Compound; Symmetry; Case; Method; Remark; Result
near-interface Ga vacancy in a pseudomorphic Al₀.₂₅Ga₀.₇₅N/GaN(0001) heterostructure; -; 1.6 Å into the Al0.25Ga0.75N from interface 1, the Ga face, (0001), of GaN against Al0.25Ga0.75N, at a site bonded to 4 N; HSE06; "one site in one model; shallow levels aren't counted; the defect moves or rebonds away from this site"; "stable charge state at the VBM of GaN 3 e; stable charge state at the CBM of GaN -3 e"
non-crystalline In–Ga–Zn oxide with [In]:[Ga]:[Zn] = 3:2:1; -; "O atom (bonded to 2 In and 2 Ga; 2.34 Å from the defect) at an O vacancy holding one H (charge -1; as H on metal; the missing O was bonded to 1 In, 2 Ga and 1 Zn; nearest metals Ga at 1.8 Å, In at 1.9 Å, Ga at 2.3 Å, Zn at 2.3 Å and Ga at 3.5 Å)"; r2SCAN; "not checked against measurements; a learned potential made the glass; metals trap two of the electrons, and in HSE06 such forms are almost never as stable as charge +1; without the cell's charged background, about 0.2 eV higher per unit of positive charge; with the core hole its sign may differ"; "O 1s XPS binding energy shift (initial-state approximation) referenced to the mean of all O sites in the defect-free film 0.74 eV; O 1s binding energy shift without final-state effects, relative to the same atom in the absence of the defect 0.12 eV"
amorphous GaZnO_x (Ga/Zn = 1/5); -; "Zn atom (neighbours O at 1.91, 1.99 and 2.05 Å; H at 1.69 Å; nearest metal Ga at 2.89 Å; 1.69 Å from the defect) at an O vacancy holding one H (charge -1; as H on metal; the missing O was bonded to 1 Ga and 3 Zn; nearest metals Ga at 1.6 Å, Zn at 1.7 Å, Zn at 2.1 Å, Zn at 2.2 Å and Zn at 3.0 Å)"; LAK ΔSCF on r²SCAN geometries; "not checked against measurements; a learned potential made the glass; it may ionize in a larger cell; metals trap two of the electrons, and in HSE06 such forms are almost never as stable as charge +1; without the cell's charged background, about 0.2 eV higher per unit of positive charge"; Zn 2p core-level binding energy shift relative to the Zn average in the defect-free film 0.24 eV
rhenium; P6₃/mmc, hexagonal; iridium diffusing by the vacancy mechanism, on Re's site, paired with a vacancy of Re; PBEsol on r²SCAN geometries; the same calculation in r2SCAN missed its lab check on differences between solutes; "activation energy of diffusion with equilibrium vacancies 5.94 eV; diffusion activation energy at constant vacancy concentration 2.45 eV"